First-principles data

When NiRh₆Ir in C2/m, no. 12 is calculated with DFT-r2SCAN, the magnitude of ms(Ni) with SOC is 0.81 μ_B. When Fe₃Cr₂Sn(PO₄)₆ in P1, no. 1 is calculated with r²SCAN+U, the magnitude of ms(Fe) with SOC is 3.99 μ_B and the net spin magnetisation including spin-orbit coupling is 5.72 μB per formula unit.